Formula & Space group & Case & Method & Remark & Result \\
\hline
TiSi₂ (titanium disilicide) & Fddd, #70 & free-standing (001) nanofilm (thickness 1.07 nm), a shortest and c longest, 5 atomic planes, 5.1 F adatoms per nm² in an ordered array on the upper surface, 300 K, current ∥ [11̄0], atomic-sphere projection & r2SCAN & - & ballistic conductance fraction on the F adatoms 1.1 %; fraction of the ballistic conductance carried by layer 1 from the top (Ti/Si) 16.0 %; fraction of the ballistic conductance carried by layer 2 from the top (Ti/Si) 17.9 %; fraction of the ballistic conductance carried by layer 3 from the top (Ti/Si) 18.1 %; fraction of the ballistic conductance carried by layer 4 from the top (Ti/Si) 15.8 %; fraction of the ballistic conductance carried by layer 5 from the top (Ti/Si) 31.1 % \\
CoSi (cobalt monosilicide) & P2₁3, #198 & free-standing (111) nanofilm (thickness 1.27 nm), 20 at. layers, dissimilar faces, top Co-term. and cut 0.71 Å above next Si layer, T = 300 K, I ∥ [101̄], atomic-sphere-projected & r2SCAN & magnetic here, unlike the bulk, perhaps spuriously; functionals differ widely on its moments & fraction of the ballistic conductance carried by layer 1 from the top (Co) 3.6 %; fraction of the ballistic conductance carried by layer 2 from the top (Si) 2.5 %; fraction of the ballistic conductance carried by layer 3 from the top (Co) 8.5 %; fraction of the ballistic conductance carried by layer 4 from the top (Si) 0.3 %; fraction of the ballistic conductance carried by layer 5 from the top (Co) 6.9 %; fraction of the ballistic conductance carried by layer 6 from the top (Si) 0.8 % \\